Calculated properties

According to PBEsol, wurtzite Al0.75Sc0.25N with Y on 16.7% of the cation sites ((0001) film at +3% biaxial strain, one quasi-random Al28Sc12Y8N48 cell, uniform polarization reversal through the layered hexagonal structure) has a c-axis spontaneous polarization, half the polarization change on switching of 72.5 μC/cm². At the transition-state theory on r²SCAN+rVV10 (no better than guessing on published processes) level, the initial uptake of MoOCl4 after the inhibitor pyridine (100 Pa; a layer with a one-molecule gap in each cell wherever it stays) on clean molybdenum (110) versus OH-terminated amorphous SiO2 (4.1 OH/nm²) (precursor gas at 10 Pa) (remark: this method missed its lab check on sticking probabilities; first steps on ideal surfaces, not a film's selectivity; one patch of a glass that a learned potential made; the slab has a lower form; this approach missed its lab check on selectivity; uptake on Mo(110) is rough) shows a log10 of the ratio of the uptake rate on Mo(110) to that on SiO2 at 250 °C of 1.2, a log10 of the ratio of the uptake rate on Mo(110) to that on SiO2 at 400 °C of 1.8 and a log10 of the ratio of the uptake rate on Mo(110) to that on SiO2 at 550 °C of 2.3. At the r2SCAN level, wurtzite GaN with Sc on 33.3% of the cation sites ((0001) film at +3% biaxial strain, one quasi-random Ga32Sc16N48 cell, single domain) (remark: the same calculation in r2SCAN+rVV10 missed its lab check) shows an effective piezoelectric coefficient d33,f of a clamped film along the film normal of 15.41 pm/V. At the LAK on r²SCAN geometries level, an O atom (bonded to 1 In and 3 Zn; 3.71 Å from the defect) at interstitial H (charge +1; as a hydroxyl; nearest metals Ga at 2.3 Å, Ga at 2.4 Å, Zn at 2.6 Å, Zn at 2.6 Å and Ga at 2.9 Å) in amorphous form of InGaZnO4 (remark: such values missed their lab check; a learned potential made the glass) shows an electric quadrupole coupling constant C_Q of the O-17 nucleus of 2.52 MHz. At the r²SCAN on r²SCAN+rVV10 geometries level, a freestanding ZrO2 membrane with (011) faces and 8 cation layers, derived from the monoclinic P21/c polymorph (with 1 adsorbed H2O per face in a 38 Å² surface unit cell) (remark: the same calculation in r2SCAN+rVV10 missed its lab check) shows a γ_surf (mean of both faces, relative to the crystal and free H2O at 0 K) of 0.69 J/m^2 and a reaction energy per H2O taken up by the bare film (negative if exothermic) of -2.121 eV. According to HSE06, Bi on Si's site in β-Si3N4 in P63/m has a r_min(Bi–N), charge state q = -3 of 2.21 Å and a bismuth displacement from the lattice site in the -3 charge state of 2.07 Å. According to PBEsol, the band of the bend of OH bonded to two Al (the highest in wavenumber of 3 such; 4 modes per cell) at the reacting site before the step O-H* + O-HfCl3* → (O)2HfCl2* + HCl (earlier: HfCl4 binds at O-H and loses Cl as HCl) on hydroxylated α-Al2O3(0001), with 15.3 bridging OH per nm² (1.4 nm² cell) (remark: such values missed their lab check in r2SCAN+rVV10) has an intensity-weighted mean harmonic frequency of 925 cm⁻¹. At the PBEsol level, the band of the rock of CH3 bonded to N (the 2nd highest in wavenumber of 3 such; one mode per cell) at the reacting site after the step SiMe3(NMe2) → SiMe3* + NMe2* on bare Si(100), with buckled dimers (p(2×2)) (1.2 nm² cell) (remark: not checked against measurements; the product may have lower forms) shows an integrated IR absorption intensity per cell, polarised along the surface normal of 2.3 km/mol. At the LAK on r²SCAN geometries level, an O atom (bonded to 2 In and 1 Ga; 3.94 Å from the defect) at interstitial H (charge -1; as a hydroxyl; nearest metals Zn at 2.4 Å, Ga at 2.5 Å, In at 2.7 Å, In at 2.7 Å and In at 2.7 Å) in amorphous In-Ga-Zn oxide (In:Ga:Zn = 2:1:3) (remark: such values missed their lab check; a learned potential made the glass; metals trap two of the electrons, and in HSE06 such forms are almost never as stable as charge +1; includes a lasting rearrangement of the glass) shows an electric quadrupole coupling constant C_Q of the O-17 nucleus of 4.42 MHz. According to r²SCAN + Boltzmann transport with a constant mean free path, YRh2Ge2 in I4/mmm (r2SCAN-relaxed structure) (remark: this method missed its lab check) has an apparent carrier density 1/(e·abs(⟨R_H⟩)) at 295 K of 2.49 ×10²² cm⁻³ and a Hall mobility per nm of mean free path at 295 K of 1.54 cm² V⁻¹ s⁻¹. At the harmonic transition-state theory on RPBE//rev-vdW-DF2 level, the decomposition of chemisorbed or physisorbed Al(CH3)ClF to surface-bound Al(CH3)Cl and F on Al/Ir-terminated IrAl(110) shows a log10 k_f(200 °C) in s⁻¹ of 3.3, a log10 k_f(300 °C) in s⁻¹ of 5.2, a log10 k_f(400 °C) in s⁻¹ of 6.6, a log10 of the reverse rate coefficient in s⁻¹ per surface site at 300 °C, for unit coverages of the reacting species of 9.8 and a common logarithm of the reaction probability per molecule striking the surface from the gas at 300 °C of -3.1. At the r²SCAN+rVV10 level, SiMe3Cl adsorbed on aminated monoclinic HfO2(001), with 3.8 bridging NH2 and 3.8 bridging OH per nm² (coverage 0.95 per nm², reacted: split into SiC3H9 (on N) and Cl (on Hf), 1 Si-Cl bond opened) (remark: not checked against measurements; the surface is metastable, as it has a lower form; other products may be lower) shows a ΔE_ads, reactive, from the gas phase (exothermic < 0) of -1.07 eV. According to r²SCAN with semicore states, an O atom (bonded to 4 In at 2.18 to 2.35 Å) in amorphous In-Ga oxide (In:Ga = 1:1) (defect-free, quenched sample 1) (remark: such values missed their lab check; a learned potential made the glass) has an electric quadrupole coupling constant C_Q of the O-17 nucleus of 1.78 MHz. At the CCSD(T)//ωB97X-D3(BJ) level, the gas-phase dissociative ionization e⁻ + ReO2(NMe2) → ReO(NMe2)⁺ + O + 2 e⁻ (remark: not checked against measurements; some of this molecule's thresholds have a large triples correction) shows a thermochemical threshold E_th(0 K) of 14.69 eV. At the ωB97M-V//r²SCAN+rVV10 level, the reaction O-H* + ZnEt2 → O-ZnEt* + C2H6 (ZnEt2 = diethylzinc) at a full inhibitor layer of (dimethylamino)trimethylsilane (bound by SiMe3(NMe2) + H* → SiC3H9* + C2H7N; 2.8 per nm²) on non-crystalline SiO2 with 4.1 surface OH groups per square nanometer (1.45 nm² surface unit cell) (remark: not checked against measurements; one patch of a glass that a learned potential made; the slab has a lower form) shows an apparent activation energy relative to the separated reactants of 0.46 eV, an E_TS − E_IS, with the adsorbed state as initial state (IS) of 1.09 eV, a reaction energy from the separated reactants to the adsorbed products of -1.56 eV and a reaction energy from the separated reactants to the separated products of -1.26 eV. At the harmonic transition-state theory on optB88-vdW//rev-vdW-DF2 level, *SiF2CH3 → *CH3 + *SiF2 on the Si-terminated (111) facet of CoSi2 (remark: the same calculation in rev-vdW-DF2 missed its lab check on barriers) shows a log10 k_f(200 °C) in s⁻¹ of 3.3, a log10 k_f(300 °C) in s⁻¹ of 4.8, a log10 k_f(400 °C) in s⁻¹ of 5.8 and a log10 of the reverse rate coefficient in s⁻¹ per surface site at 300 °C, for unit coverages of the reacting species of 7.2. At the HSE06 on r²SCAN+rVV10 geometries level, hexagonal 4H-PrScO3 (P31c phase, no external stress) (remark: not checked against measurements; the 4H hexagonal cell's phonons weren't tested; 4f levels left out) shows a theoretical bandgap of 5.54 eV. According to PBE0-D3(BJ)//ωB97X-D3(BJ), a reaction intermediate of WOCl4 + Al(CH3)3 → WO(CH3)Cl3 + Al(CH3)2Cl (ligand exchange, gas phase) (2S+1 = 1, both reactant-side and product-side bonds present) (remark: not checked against measurements) has a ΔH(298 K) relative to separated reactants of -45.2 kJ mol⁻¹. At the r2SCAN level, an O atom (bonded to 2 In and 2 Zn; 3.16 Å from the defect) at an O vacancy holding one H (charge -1; as H on metal; the missing O was bonded to 3 In; nearest metals In at 1.9 Å, In at 2.0 Å, In at 2.4 Å, In at 2.7 Å and Zn at 4.0 Å) in a-In-Zn-O (cation ratio In:Zn = 5:1) (remark: not checked against measurements; a learned potential made the glass; the structure isn't a minimum in HSE06; it may ionize in a larger cell; metals trap two of the electrons, and in HSE06 such forms are almost never as stable as charge +1; without the cell's charged background, about 0.2 eV higher per unit of positive charge; with the core hole its sign may differ) shows an O 1s binding energy shift without final-state effects, relative to the O average in the defect-free film of 0.15 eV and an O 1s BE shift (initial state only, same atom, defective minus pristine) of -0.06 eV. At the transition-state theory on ωB97M-V//r²SCAN+rVV10 level, the reaction BuPO3H2 → PC4H11O3(H)* (in which the surface's O-H bond parts, with what it took from the surface in brackets; BuPO3H2 = butylphosphonic acid) on amorphous WO3 with 4.1 OH/nm² (model of the native oxide on W) (A = 1.46 nm², P = 10 Pa) (remark: r2SCAN+rVV10 missed its lab check on sticking probabilities; no saddle was found; one patch of a glass that a learned potential made; the product can fall back, so it assumes a further step that takes 1 s) shows a log10 of the net turnover frequency in s⁻¹ at 150 °C, neglecting competing reactions of 1.9, a log10 of the net turnover frequency in s⁻¹ at 250 °C, neglecting competing reactions of -1.7, a log10 of the net turnover frequency in s⁻¹ at 350 °C, neglecting competing reactions of -4.1 and a log10 of the net turnover frequency in s⁻¹ at 450 °C, neglecting competing reactions of -5.9. According to rev-vdW-DF2, the reaction CH3CH2CH2* → CH3CH2CH* + H* on Sc/Si-terminated ScSi(010) (axes c < a < b) (remark: the program warned about an electronic state) has a C-H separation at the saddle point for the dissociating bond of 1.85 Å, a ν_imag of the transition state (magnitude, slab frozen) of 884 cm⁻¹, a Bader charge on the adsorbate in the transition state (net) of -1.21 e and a change in forward activation energy on including zero-point energy of -0.23 eV. According to LAK on r²SCAN geometries, an O atom (bonded to 1 Ga and 3 Zn at 1.91 to 2.11 Å) in amorphous In-Ga-Zn oxide (In:Ga:Zn = 1:3:6) (defect-free, quenched sample 4) (remark: such values missed their lab check; a learned potential made the glass) has an electric quadrupole coupling constant C_Q of the O-17 nucleus of -2.65 MHz. At the r²SCAN+rVV10 level, the surface formed by adsorbing H atoms on bare bixbyite In2O3(111) at an areal density of 2.3 nm⁻² (surface unit cell of 1.78 nm²) (remark: electrons probably enter the slab's conduction band, so it's sensitive to the cell and method; from a provisional projection) shows a mean H-O ICOHP for added H bonded to 1 O of -9.27 eV and an ICOBI_avg (H–O) for added H with 1 H–O bonds of 0.82. According to r2SCAN, Pd5AgP in P4/mmm has a unit cell dimension a of 3.9302 Å and a c lattice constant of 6.9246 Å. At the rev-vdW-DF2 with spin-orbit coupling level, a 3-layer stack of WSi2N4 in AbBcBbA BcCaCcB AbBcBbA stacking (registry given bottom first, anions in caps) (remark: not checked against measurements) shows a CBM weight on layer 2 from the bottom of 100 % and a CBM weight on layer 3 from the bottom of 0.00 %. At the HISS level, a Si dangling bond back-bonded to three C atoms near the interface of SiO2 on the polar (0001) and (000-1) faces of 4H-SiC (0.8 Å into the 4H-SiC from interface 1, the Si face, (0001), of 4H-SiC against SiO2, total charge 0, reaction: Si-H + NH3 → Si-NH2 + H2) (remark: one path at one site in one model; the bonds that change differ from those named; not checked against measurements) shows a total-energy change from initial to final state of 0.23 eV. According to r2SCAN, cubic zinc-blende GaN with 12.5% of the cations substituted by B (fully relaxed, single Ga42B6N48 SQS) (remark: the same calculation in HSE06 missed its lab check) has a theoretical bandgap (counting any defect levels) of 2.54 eV. According to HSE06, W-substituted orthorhombic Pca2_1 Hf0.5Zr0.5O2 (W on 12.5% of cation sites) compensated by vacancies on 6.25% of cation sites (fully relaxed, single Zr14Hf12W4O64 SQS) (remark: not checked against measurements; the polar phase is strongly distorted) has an a-axis length of 5.452 Å, a b-axis lattice constant of 4.988 Å and a c-axis lattice constant of 5.111 Å. According to PBE0-D3(BJ)//ωB97X-D3(BJ), electron-attachment-induced SH loss from gas-phase Bi(SH)2 giving Bi(SH)⁻ (remark: not checked against measurements) has a thermochemical threshold E_th(0 K) of 0.64 eV. At the HSE06 level, H_P in zinc-blende AlP (neutral, H relaxed off-center, resembling a vacancy-interstitial pair) shows an interatomic distance from H to each of its 2 nearest Al among the neighbours of H and of its original site of 1.81 Å, a H–Al bond-stretching force constant k (2 closest Al among the neighbours of H and of its original site) of 1.7 eV/Å², an interatomic distance from H to each of its 4 nearest P among the neighbours of H and of its original site of 3.11 Å, a H–P bond-stretching force constant k (4 closest P among the neighbours of H and of its original site) of 1.0 eV/Å², a H–Al distance (3rd to 4th nearest Al among the neighbors of H and of its initial site) of 3.17 Å and a H–Al stretching force constant for the 3rd to 4th nearest Al among the neighbors of H and of its initial site of 0.2 eV/Å². According to TASK, a stack of h-BN on monolayer MoS2 (interface 2) (remark: the same calculation in HSE06 missed its lab check) has a valence band offset (VBM of monolayer MoS2 less that of h-BN) of 0.23 eV and a conduction band offset (CBM of h-BN less that of monolayer MoS2) of 3.89 eV. According to RPBE//rev-vdW-DF2, the SiH2CH2CHCH2* → CH2CHCH2* + SiH2* step on the Si-terminated PtSi(011) surface, indexed with b < a < c (remark: not checked against measurements) has a ΔE_rxn (species adsorbed separately) of 0.19 eV.